Calculations on the gas-phase ligand-exchange TS for Sn(CH3)3Cl + Al(CH3)3 → Sn(CH3)4 + Al(CH3)2Cl (via the spin-singlet route) with ωB97X-D3(BJ) yield a breaking Sn–Cl bond length of 2.67 Å, a Mayer bond order of the breaking Sn–Cl bond of 0.45, a breaking Al–C bond length of 2.05 Å, a Mayer bond order of the breaking Al–C bond of 0.75, a Sn-C distance (forming bond) of 2.68 Å and a MBO of the forming Sn–C bond of 0.34.